DFT results

Li$_{3}$BaCuSe$_{3}$ in Pmma, #51 | r2SCAN+rVV10, from the elastic constants | v$_{L}$ (polycrystal) 4.21 km s⁻¹ | shear-wave speed in the polycrystal 2.42 km s⁻¹ | Debye characteristic temperature from elastic data 292 K
MgCoGe$_{2}$ in Pnma, #62 | DFT-r2SCAN | cell volume per atom 15.2 Å3/atom